Simulation summary

[DFT (r2SCAN)] CdCoIO6 in P312, No. 149: average Cd Bader charge = 1.47 e, average Co Bader charge = 1.52 e, average I Bader charge = 3.55 e, average O Bader charge = -1.09 e
[DFT (r2SCAN)] KTb(SeO4)2 in P-3, No. 147: average K Bader charge = 0.90 e, average Tb Bader charge = 2.34 e, average Se Bader charge = 3.03 e, average O Bader charge = -1.16 e
[DFT (r2SCAN)] CuZn15 in P-6m2, No. 187: average Cu Bader charge = -0.18 e, average Zn Bader charge = 0.01 e
[r2SCAN+rVV10] Fr2PoCl6 in Fm-3m: average Fr Bader charge = 0.89 e, average Po Bader charge = 1.99 e, average Cl Bader charge = -0.63 e
[DFT (r2SCAN)] TiPd4Zn3 in Pmma, No. 51: average Ti Bader charge = 1.53 e, average Pd Bader charge = -0.67 e, average Zn Bader charge = 0.39 e
[DFT (r2SCAN)] BaMg2Zn6 in Immm: average Ba Bader charge = 1.26 e, average Mg Bader charge = 1.50 e, average Zn Bader charge = -0.71 e
[DFT (r2SCAN)] Zr3RhAl3 in Cmcm, No. 63: average Zr Bader charge = 1.17 e, average Rh Bader charge = -2.77 e, average Al Bader charge = -0.25 e
[DFT (r2SCAN)] Ni2As3 in R-3c, No. 167: average Ni Bader charge = 0.09 e, average As Bader charge = -0.06 e